r2SCAN+rVV10 run on a-SiO2 (4.1 OH/nm²), band of the bend of OH bonded to Si (the highest in wavenumber of 3 such; one mode per cell) at the reacting site before the step O-H* + (O)2Hf(NEtMe)2* → (O)3Hf(NEtMe)* + HNEtMe (earlier: Hf(NEtMe)4 binds at O-H and loses NEtMe as HNEtMe, then the grafted group loses NEtMe as HNEtMe to another O-H), 1.5 nm² surface cell (remark: such values missed their lab check in r2SCAN+rVV10; one small patch, and a learned potential made the glass) finished: harmonic vibrational wavenumber ν̃ = 1132 cm^-1